- Rb2Ca2SbP in No. 99: r²SCAN+rVV10 formation energy -0.96 eV per atom
- CrV2Se2S4 in No. 7: r²SCAN+rVV10 log moment slope with log volume 0.82, hydrostatic bulk modulus 35.0 GPa
- BaAu2InGe in No. 129: r2SCAN mean Bader basin volume (Ba) 25.9 Å³, mean Bader basin volume (Au) 26.7 Å³, mean Bader basin volume (In) 22.7 Å³, mean Bader basin volume (Ge) 19.4 Å³
- Ca3Cu2O4Cl2 in I4/mmm: r²SCAN+U largest spin moment within a sphere 0.57 μB